Simulation summary

compound; symmetry; case; method; remark; result
Ir; Fm-3m; kink in the A step (close-packed, with a square microfacet) on the (111) surface, unreconstructed, from the vicinal (9 7 13) surface with kinks 6.8 Å apart and terraces 9.1 Å wide; DFT-PBEsol; -; "kink relaxation energy (unrelaxed minus relaxed) 98 meV; total coordination deficit per kink relative to the straight step (r_cut = 3.25 Å) 1"
Mo(110)/wz-Al0.67Sc0.33N(0001)/Mo(110) heterostructure under short-circuit conditions; -; 8 cation planes thick, ordered alloy with zigzag chains of the rarer cation, bcc Mo strained to fit the film, abrupt single-domain model, with Nb in place of the metal of the electrode's first plane at its top interface, polarized away from the top interface; RPBE on r²SCAN+rVV10 geometries; not checked against measurements; out-of-plane electric field in the film (negative when opposite to the polarization) 4.1 MV/cm
Ge DB backed by three Ge atoms near the Ge(111)/GeO2 interface; -; 0.8 Å into the Ge from interface 2; DFT (r2SCAN); "one site in one model; the same calculation in HSE06 failed its lab check on Si and SiC"; effective U for charge state 0 0.36 eV
α-cristobalite SiO2(101) with 4.9 single silanols per nm²; -; "gain peak (mostly the O-H stretch of hydrogen-bonded OH bonded to Si; the higher in wavenumber of 2 such) in the infrared difference spectrum (after less before, reacting groups only, field normal to the surface, 20 cm-1 line width) of the step O-SiMe3* + Sn(NMe2)4 → O-Sn(NMe2)3* + SiMe3(NMe2) (earlier: SiMe3(NMe2) binds at O-H and loses NMe2 as HNMe2), 1.6 nm² cell"; r²SCAN+rVV10; "not checked against measurements; the product may have lower forms"; integrated absorption intensity A gained per cell, as for one IR line of equal height 280 km/mol